{"formula": "Fe₂O₉OsSr₃", "sg": "P-3m1", "xc": "r²SCAN+U", "energy of formation [eV/atom]": -2.31}
{"formula": "Ga₃V₄", "sg": "I4/mmm", "xc": "r2SCAN meta-GGA", "energy of formation [eV/atom]": -0.22}
{"formula": "BiTe₆Tl₉", "sg": "I4/m", "xc": "r²SCAN+rVV10", "energy of formation [eV/atom]": -0.36}
{"formula": "ordered AuIn₀.₈Al₀.₂", "sg": "P1", "xc": "r2SCAN meta-GGA", "energy of formation [eV/atom]": -0.21}
{"formula": "Cu₂TaZn", "sg": "P4/mmm", "xc": "r2SCAN meta-GGA", "energy of formation [eV/atom]": 0.00}
{"formula": "AlMn₂Pt₅", "sg": "Pbam", "xc": "r2SCAN meta-GGA", "energy of formation [eV/atom]": -0.77}
{"formula": "Ca₃Ga₄Zn₂", "sg": "C2/m", "xc": "r2SCAN meta-GGA", "energy of formation [eV/atom]": -0.51}
{"formula": "C₁₄H₁₈HgI₂N₂", "sg": "P-1", "xc": "r²SCAN+rVV10", "energy of formation [eV/atom]": -0.10}
{"formula": "GaNbV₂", "sg": "P4/mmm", "xc": "r2SCAN meta-GGA", "energy of formation [eV/atom]": -0.26}
{"formula": "CdPuRbSe₃", "sg": "Cmcm", "xc": "r²SCAN+rVV10", "energy of formation [eV/atom]": -1.45}
{"formula": "CuFe₄Zn₅", "sg": "P4/mmm", "xc": "r2SCAN meta-GGA", "energy of formation [eV/atom]": -0.03}
{"formula": "In2Hf3Se6", "sg": "C2/m", "xc": "r²SCAN+rVV10", "energy of formation [eV/atom]": -1.16}
{"formula": "TbFe6Ge6", "sg": "Cmcm", "xc": "r2SCAN meta-GGA", "energy of formation [eV/atom]": -0.21}
{"formula": "AgAl₂LaZn", "sg": "I-4m2", "xc": "r2SCAN meta-GGA", "energy of formation [eV/atom]": -0.42}
{"formula": "Nb₂TaW", "sg": "P2/m", "xc": "r2SCAN meta-GGA", "energy of formation [eV/atom]": -0.02}
{"formula": "YZn2Ga3", "sg": "P-1", "xc": "r2SCAN meta-GGA", "energy of formation [eV/atom]": -0.35}
{"formula": "Cu₂F₇K₂Rb", "sg": "I4/mmm", "xc": "r2SCAN meta-GGA", "energy of formation [eV/atom]": -2.46}
{"formula": "In₃SrZn", "sg": "Cmcm", "xc": "r2SCAN meta-GGA", "energy of formation [eV/atom]": -0.42}
{"formula": "O₆Sr₂UZn", "sg": "P2₁/c", "xc": "r2SCAN meta-GGA", "energy of formation [eV/atom]": -3.01}
{"formula": "CaCl₆Na₄", "sg": "Cmcm", "xc": "r2SCAN meta-GGA", "energy of formation [eV/atom]": -2.25}
{"formula": "CaGa₂Pt₂Sr", "sg": "P-3m1", "xc": "r2SCAN meta-GGA", "energy of formation [eV/atom]": -0.92}
{"formula": "FrCl4", "sg": "P1", "xc": "r²SCAN+rVV10", "energy of formation [eV/atom]": -1.06}
{"formula": "Ca2FeO4", "sg": "Cmce", "xc": "r²SCAN+U", "energy of formation [eV/atom]": -2.53}
{"formula": "Te₄YZr", "sg": "P2/m", "xc": "r²SCAN+rVV10", "energy of formation [eV/atom]": -1.14}